amorphous InGaZnO4 with one O atom replaced by F, threefold O site in the pristine host, with Ga at 1.84 Å, Zn at 1.96 Å and In at 2.19 Å
functional: HSE06 hybrid DFT
remark: a learned potential made the glass; not checked against measurements; one site in one model
trap depth E_c − E_t (+/−): -1.28 eV